First-principles data

amorphous ternary oxide containing indium and gallium in a mole ratio of 2 to 1, In atom (bonded to 6 O; 3.63 Å from the defect) at an O vacancy (charge +2; the missing O was bonded to 2 In and 1 Ga; nearest metals Ga at 1.9 Å, In at 2.5 Å, In at 2.8 Å, In at 3.2 Å and In at 3.6 Å); HSE06 on r²SCAN geometries (remark: such values missed their lab check, which had only other elements; a learned potential made the glass; includes a lasting rearrangement of the glass); C_Q(¹¹⁵In): 196 MHz
amorphous ternary oxide containing indium and zinc in a mole ratio of 5 to 1, In atom (bonded to 5 O; 3.44 Å from the defect) at an O vacancy holding one H (charge -1; as H on metal; the missing O was bonded to 3 In; nearest metals In at 1.8 Å, In at 2.1 Å, In at 2.4 Å, In at 3.4 Å and In at 3.6 Å); LAK on r²SCAN geometries (remark: such values missed their lab check, which had only other elements; a learned potential made the glass; it may ionize in a larger cell; metals trap two of the electrons, and in HSE06 such forms are almost never as stable as charge +1); C_Q(¹¹⁵In): -387 MHz